Simulation summary

PBEsol predicts that CF2Y2 in P-3m1 has a mean atomic volume of 14 A^3/atom. rev-vdW-DF2 predicts that Ge(Nb) (site 1 of 2) in niobium diselenide (NbSe2) in P63/mmc (substituted fraction x = 1/12) has a density of states within about 0.4 eV of the Fermi energy of 0.606 states/eV per atom. PBEsol predicts that the (110) clinopyroxene FeGe2NaO6 surface (film 13.1 angstroms in thickness) (remark: not the ground state) has an E_surf of 0.6 J m⁻². LDA gives AgMgSc4Zn2 in R-3m (remark: doubtful: it includes the strain energy of another functional's geometry) an E_f of -0.2 eV/atom. LDA gives neutral V(Sr) (15-fold site) in Al2Ga3Sr3 in P21/m (32-atom supercell) a density of states within about 0.4 eV of the Fermi energy of 0.441 states/eV per atom. r2SCAN predicts that AuCo4Sc in F-43m has a net magnetization of 1.0 μB per atom. LDA predicts that Fe4GaInY4 in C2/m has an E_f of -0.2 eV/atom. PET-OMAD-S (machine-learned potential) predicts that the (11-20) ordered AlP0.5As0.5 surface in P-6m2 (film 10.9 angstroms in thickness) has an E_surf of 0.8 J m⁻². HSE03 gives La2NiS in Cmcm a density of states within about 0.4 eV of the Fermi energy of 0.639 states/eV per atom. HSE06 predicts that N substituting for C in WMo2C3 in P-62m (1 in 18) has a density of states within about 0.4 eV of the Fermi energy of 0.118 states/eV per atom. HSE06 gives the (11-20) surface of CsAuF6 in R-3m (8.1 Å film) a computed Eg (direct) of 4.831 eV. r2SCAN+D3(BJ) predicts that neutral W(Ta) (site 1 of 2) in a sheet of Mo2S10Ta2W (30-atom supercell) has a work function of 6.0 eV. r2SCAN gives D019 Fe3Ga a density of states within about 0.4 eV of the Fermi energy of 0.610 states/eV per atom, a spin polarisation of the electronic states near the Fermi level of -43.60 % and a largest atomic spin magnetic moment of 2.627 Bohr magnetons. Measurements on Fe3Ga (Fm-3m) find an ordered moment of 1.5 μB (for Fe, 298 K, site A). PBEsol gives the (110) Bi2Ni surface in Pa-3 (film 9.2 angstroms in thickness) a work function of 4.1 eV. PBEsol gives CrIrTi2 in Fm-3m a unit-cell parameter a of 6.058 Å, a ρ_calc of 10.16 g cm⁻³, a mean nearest-neighbour (NN) spacing of 2.623 Å and a mean interatomic distance between chromium and its 8 nearest neighbouring atoms of 2.623 Å. r2SCAN+rVV10 gives neutral Se(Ga) (site 1 of 4) in ordered GaTe0.25Se0.75 in P21/m (32-site supercell, all Δμ = 0 relative to the elemental phases) (remark: doubtful: it includes the strain energy of another functional's geometry) a defect formation enthalpy ΔHf of 2.4 eV.